Calculated properties

At the r²SCAN ΔSCF on r²SCAN+rVV10 geometries level, a C atom (in CH3; bonded to 3 H, and to C of the surface) of reacted AlMe3 (split into C2H6Al (on O) and C2H6 (with CH3 from the slab, with no bond to the surface)) on (101)-oriented α-cristobalite SiO₂ with 4.9 × 10¹⁴ surface OCH₃ groups/cm² (at a coverage of 0.61/nm²) (remark: not checked against measurements; other products may be lower) shows a C 1s core-level shift (CLS) referenced to C coordinated by 3 H and Al in the free AlMe3 molecule of -0.31 eV, an initial-state contribution to the C 1s core-level shift relative to C bonded to 3 H and Al in gas-phase AlMe3 of 0.13 eV and a final-state part of the C 1s binding-energy shift vs. C bonded to 3 H and Al in gas-phase TMA of -0.44 eV. According to r²SCAN, a Ga atom (bonded to 4 O; 2.35 Å from the defect) at an O vacancy holding two H (charge 0; as two H on metals; the missing O was bonded to 4 In; nearest metals In at 2.1 Å, In at 2.2 Å, In at 2.3 Å, In at 2.4 Å and Ga at 3.2 Å) in amorphous In-Ga-Zn oxide (In:Ga:Zn = 4:1:1) (remark: such values missed their lab check; a learned potential made the glass) has a NQCC C_Q for Ga-71 of 14.5 MHz and an asymmetry parameter of the nuclear quadrupole interaction of 0.57. According to optB86b-vdW on r²SCAN geometries, manganese at an interstitial site in Ta₄N₅ (space group I4/m) (remark: not checked against measurements) has a solution energy of Mn relative to bulk Mn of 1.62 eV. At the binary-encounter-Bethe (BEB) theory on Hartree-Fock orbitals with an ωB97M-V threshold level, gaseous InBr3(SMe2) (name: tribromo(dimethyl sulfide)indium) (remark: this method missed its lab check) shows a maximum total electron-impact ionization cross section of 24.3 Å². According to r²SCAN on HSE06 geometries, a pair made of a fluorine substitutional on oxygen and a nitrogen substitutional on oxygen in B1 MgO (charge +1, spin 1/2, about C2 symmetry, nucleus: N with 6 Mg at 2.10 to 2.17 Å, part of the defect and with the most spin) (remark: in a test radical the isotropic part was over 25% off the all-electron value) has an a_iso(¹⁴N) of 33.5 MHz and a nitrogen-14 anisotropic hyperfine parameter (A∥ − a)/2 of 35.3 MHz. At the r²SCAN level, RuSi (space group Pm-3m) (under a constant hydrostatic pressure of 4 GPa, in shear on (110) along [001], other stresses relaxed, stress and strain counted from the hydrostatic state) (remark: not checked against measurements; in r2SCAN an instability sets in before the peak) shows an ideal shear strength (ISS) taken as the first peak in true stress of 18.6 GPa and an engineering shear strain at peak shear stress of 28 %. According to r²SCAN ΔSCF on r²SCAN+rVV10 geometries, a Cl atom (bonded to Sn; one of 2 alike) of intact adsorbed SnCl4 on bare α-Al2O3(0001) (coverage 0.73 per nm²) (remark: not checked against measurements; partly dissociated, with a bond stretched by over 18%; at best metastable, as a reacted form is lower) has a ΔBE(Cl 2p3/2) vs. Cl bonded to Sn in SnCl₄(g) of -3.20 eV, a Cl 2p3/2 CLS in the initial-state approximation, relative to Cl bonded to Sn in isolated SnCl₄ molecules of -2.13 eV and a final-state relaxation contribution to the Cl 2p3/2 chemical shift from chlorine bonded to tin in the free SnCl₄ molecule of -1.07 eV. At the r²SCAN+rVV10 level, Pd_6 cluster on 1L-MoSe₂ (non-reacted adsorption configuration) (remark: this method missed its lab check) shows an E_upright/heaped − E_flat of -0.04 eV. According to RPBE on r²SCAN geometries, Pd migration by the vacancy mechanism in HfN (space group Fm-3m) (on Hf's site, paired with a vacancy of Hf, rich limits set by the pure elements or spontaneous vacancies, ignoring other compounds) (remark: the same calculation in r2SCAN missed its lab check; diffusion in real samples may be far faster) has a Hf-rich activation energy for diffusion via equilibrium vacancies of 3.52 eV and a N-rich activation energy for diffusion via equilibrium vacancies of 2.76 eV. According to HSE06, a germanium dangling bond back-bonded to three O atoms with an Br atom added, near the interface of GeO₂ on germanium(001) (in the amorphous GeO₂, 3.6 Å away from interface 2) (remark: one site in one model; a nearby site is lower; a lower state of another sort isn't counted; the site was built around H, so may be tight; a lower structure may be missing; not checked against measurements) has a passivation reaction energy ΔEr (products minus reactants, Br₂ molecules as the atom reservoir, EF at mid-gap of Ge) of -1.45 eV and a HBr passivation energy E_pass with 1/2 H₂ evolved (EF = Ev + Eg/2 of Ge, exothermic if negative) of -0.91 eV. According to r²SCAN, an O atom (bonded to 3 Ga; 3.63 Å from the defect) at interstitial H (charge -1; as a hydroxyl; nearest metals Ga at 2.5 Å, Ga at 2.5 Å, Ga at 2.8 Å, Ga at 2.9 Å and Ga at 3.1 Å) in amorphous Ga₂O₃ (remark: not checked against measurements; a learned potential made the glass; metals trap two of the electrons; without the cell's charged background, about 0.2 eV higher per unit of positive charge; with the core hole its sign may differ) has an O 1s binding energy shift without final-state effects, relative to the O average in the defect-free film of -0.17 eV and an initial-state oxygen 1s core-electron binding energy minus that of the same atom without the defect of -0.50 eV. At the PBEsol ΔSCF on r²SCAN+rVV10 geometries level, a surface Ti atom (bonded to 5 N, and to Cl of the adsorbate; 0.1 Å below the adsorbate-free surface's top heavy atom; one of 3 alike) beside reacted SiMeCl3 (split into CH3Cl2Si (on Ti) and Cl (on Ti)) on bare TiN(100) surface (at a coverage of 0.86/nm²) (remark: its lab check passed, but had no case like this; other products may be lower) shows a Ti 2p3/2 core-level shift with respect to the substrate line of 0.20 eV. At the HSE06 level, platinum at an interstitial site in 4H-SiC (4H polytype, charge -1, spin 1/2, about C1 symmetry, nucleus: Si with 4 C at 1.84 to 1.89 Å, 2.98 Å from the atom with the most spin) (remark: rough, as it's sensitive to the k-mesh; the isotropic part lacks core polarization) shows an isotropic HFCC of ²⁹Si of -21.1 MHz and a b(²⁹Si) (A∥ = a + 2b) of -1.59 MHz. According to r²SCAN, an O atom (bonded to 1 In and 2 Ga; 3.69 Å from the defect) at interstitial H (charge -1; as a hydroxyl; nearest metals In at 2.5 Å, In at 2.5 Å, In at 2.5 Å, Ga at 2.9 Å and Ga at 3.1 Å) in amorphous In-Ga-O with In:Ga = 1:2 (remark: not checked against measurements; a learned potential made the glass; metals trap two of the electrons, and in HSE06 such forms are almost never as stable as charge +1; includes a lasting rearrangement of the glass; without the cell's charged background, about 0.2 eV higher per unit of positive charge; with the core hole its sign may differ) has an O 1s binding energy shift without final-state effects, relative to the O average in the defect-free film of 0.15 eV and an initial-state oxygen 1s core-electron binding energy minus that of the same atom without the defect of 0.06 eV. According to rev-vdW-DF2, the reaction Ir(C2H4)2(acac)* → Ir(C2H4)(acac)* + C2H4* on Ir(111) precovered with 7.4 Si per nm² (1.61 nm² cell, acac: acetylacetonate) (remark: the surface itself rearranges) has a d(Ir–C) at the transition state for the bond being cleaved of 2.81 angstrom, an absolute value of the transition-state imaginary frequency, frozen slab of 92 1/cm, a net QTAIM charge on the adsorbate in the transition state of -1.66 e and a ZPE correction to the forward barrier of -0.02 eV. At the optB86b-vdW level, a parallel bilayer of H-WTe2 on SnS2 in AbC AbA stacking (stacking sequence read from the bottom up, capital letters denote anions, lattice-matched by strain) (remark: not checked against measurements; rough, as the gap is nearly or fully closed) shows an electrostatic potential of the top vacuum region relative to the bottom one of 320.6 mV, an interlayer shear mode frequency in the rigid-layer approximation of 16.9 1/cm and an ω_LBM (rigid layers) of 26.9 1/cm. According to RPBE, S diffusion along the Σ7 (21-30)[0001] symmetric tilt grain boundary in hcp Ru (remark: the same calculation in r2SCAN missed its lab check) has an activation energy for diffusion along [0001] (including any defect formation energy) of 1.13 eV. At the PBEsol on r²SCAN geometries level, an extra Ga atom in amorphous W2C (relaxed from the largest voids, mean over sites) (remark: not checked against measurements; a learned potential made the glass; an estimate, as the glass settled further at some sites) shows a solution energy relative to bulk Ga of 0.82 eV. According to r²SCAN ΔSCF on r²SCAN+rVV10 geometries, a surface Mo atom (bonded to 10 Mo, and to I of the adsorbate; level with the adsorbate-free surface's top heavy atom; one of 2 alike) beside intact adsorbed HI on bare (110)-oriented molybdenum surface (at a coverage of 0.89/nm²) (remark: its lab check passed, but had no case like this; at best metastable, as a reacted form is lower) has a Mo 3d5/2 binding energy (referenced to the Fermi level, calibrated to one measured line) of 227.70 eV, a Mo 3d5/2 core-level shift with respect to the substrate line of -0.19 eV, an initial-state Mo 3d5/2 chemical shift referenced to the substrate signal of -0.07 eV and a final-state (screening) contribution to the Mo 3d5/2 binding energy shift from the substrate line of -0.12 eV. At the r²SCAN level, Pb-doped InP (F-43m, 3.1×10²⁰ cm⁻³, 1.56% of In sites substituted) (periodic neutral dopants, pristine r2SCAN+rVV10 cell) (remark: not checked against measurements) shows a mean stress-free linear lattice strain of 0.126 %, a relative change in lattice parameter per unit dopant concentration of 4.12 Å^3 and a calculated strain-only band gap change ΔEg on doping of -0.022 eV. At the LAK on r²SCAN geometries level, an O atom (bonded to 2 Ga and 1 Zn; 3.17 Å from the defect) at interstitial H (charge -1; as a hydroxyl; nearest metals Zn at 2.3 Å, Ga at 2.3 Å, Ga at 2.4 Å, Ga at 2.7 Å and Ga at 3.0 Å) in amorphous Ga-Zn-O with Ga:Zn = 5:1 (remark: such values missed their lab check; a learned potential made the glass; metals trap two of the electrons; includes a lasting rearrangement of the glass) shows an electric quadrupole coupling constant C_Q of the O-17 nucleus of 2.54 MHz. At the rev-vdW-DF2//r²SCAN+rVV10 level, the reaction SiH2Cl* → SiH2* + Cl* (decomposition of an adsorbed fragment; the group's Cl moves to a surface Si atom that is three or more bonds from its site, and its Si atom bonds to a surface Si atom that is two bonds from its site) at the two atoms of one dimer (Si-SiH2Cl and Si-Cl) on otherwise clean Si(001)-2×1 (2.36 nm² cell) (remark: r2SCAN+rVV10 missed its lab check on barriers; a state with two lone dangling bonds may have a lower, spin-polarized form; the reference surface relaxed to a lower form) shows a barrier height of 0.49 eV and a reverse barrier height Eb,rev of 0.78 eV. According to LAK with a full core hole on r²SCAN geometries, an O atom (neighbours Zn at 1.98 Å (which has 4 O), Zn at 2.00 Å (5 O), Zn at 2.08 Å (4 O), In at 2.18 Å (5 O); 2.71 Å from the defect) at an O vacancy (charge +2; the missing O was bonded to 2 In and 1 Zn; nearest metals Zn at 2.3 Å, In at 2.3 Å, In at 2.8 Å, In at 3.1 Å and In at 3.2 Å) in amorphous In-Ga-Zn oxide (In:Ga:Zn = 2:1:3) (1 eV broadening, energy scale calibrated to ZnO's measured peak) (remark: not checked against measurements; a learned potential made the glass) has a maximum cross-section σ_max of the 1st of 3 O K-edge absorption peaks of 0.94 Mb, an oxygen K-edge photoabsorption cross section at peak 2 of 3 of 0.61 Mb and an oxygen K-edge X-ray absorption cross section at peak 3 of 3 of 0.48 Mb. According to PBEsol ΔSCF on r²SCAN+rVV10 geometries, a surface O atom (bonded to O and 3 La; 2.7 Å below the adsorbate-free surface's top heavy atom) beside reacted F2 (split into 2 × F (on La)) on hydroxylated (0001) slab of hexagonal La₂O₃ (OH coverage: 10.0 nm⁻²) (at a coverage of 0.83/nm²) (remark: its lab check passed, but had no case like this; one of several forms of this termination; the surface is metastable, as it has a lower form; other products may be lower; a little less sure, as it converged slowly) has an EB(O 1s) (adsorbate-free surface E_vac = 0, calibrated to one experimental line) of 535.20 eV.